DFT results

InGaZnO$_{4}$ (amorphous, low density, 5.53 g/cm³), Ga atom (bonded to 4 O; 3.46 Å from the defect) at an O vacancy holding one H (charge +1; as H on metal; the missing O was bonded to 2 In and 1 Zn; nearest metals In at 1.9 Å, In at 2.0 Å, In at 3.2 Å, Zn at 3.4 Å and In at 3.4 Å) by HSE06 on r2SCAN geometries (remark: such values missed their lab check; a learned potential made the glass; includes a lasting rearrangement of the glass) → gallium-71 quadrupolar coupling C_Q -16.1 MHz